| Crystal | System | Functional | Remark | log10 kb (s⁻¹ per site, unit coverages) at 300 °C |
|---|---|---|---|---|
| reaction Ni(CH3CH(CH3)NCHCHNC(CH3)CH3)(iPr-dad)* → Ni(iPr-dad)* + CH3CH(CH3)NCHCHNC(CH3)CH3* on Al-terminated Ni2Al3(10-11) | iPr-dad: 1,4-diisopropyl-1,4-diazabutadiene | harmonic transition-state theory on RPBE//rev-vdW-DF2 | no saddle, as the path falls straight to the products; a reactant or product has no intact minimum | -1.2 |